First-principles data

Q: What does ωB97X-D3(BJ) give for the transition state of the gas-phase ligand exchange Ti(CH3)2CpCl + Al(CH3)3 → Ti(CH3)3Cp + Al(CH3)2Cl (singlet pathway)?
A: The r(Ti–Cl) for the bond being broken is 2.35 Å, the breaking-bond Ti-Cl MBO is 0.76, the r(Al–C) for the bond being broken is 1.99 Å, the breaking-bond Al-C MBO is 0.95, the distance between the Ti and C atoms of the bond being made is 3.20 Å and the Mayer bond order (MBO) of the Ti–C bond being formed is 0.12.

Q: What does ωB97X-D3(BJ) give for the product complex of the gas-phase ligand exchange TiCpCl3 + Zn(C2H5)2 → Ti(C2H5)CpCl2 + Zn(C2H5)Cl (singlet)?
A: The r_Ti–Cl (bond cleaved in the reaction) is 3.80 Å, the titanium-chlorine bond order from Mayer analysis for the bond that the reaction breaks is 0.06, the r_Zn–C (bond cleaved in the reaction) is 4.83 Å, the zinc-carbon bond order from Mayer analysis for the bond that the reaction breaks is 0.00, the r_Ti–C (bond formed during the reaction) is 2.05 Å and the Mayer bond order for the titanium–carbon bond established in the course of the reaction is 1.19.

Q: What does ωB97X-D3(BJ) give for the gas-phase protolysis Ti(CH3)2Cp2 + HCl → Ti(CH3)2CpCl + CpH?
A: The newly formed Ti–Cl bond distance in product 1 is 2.23 Å, the MBO of the newly formed Ti–Cl bond in product 1 is 1.08, the Hirshfeld partial charge on the Ti atom of the first product is 0.40 e, the d(H–C) of the new bond in the second product is 1.11 Å and the Mayer bond order of the new H-C bond in the second product is 0.92.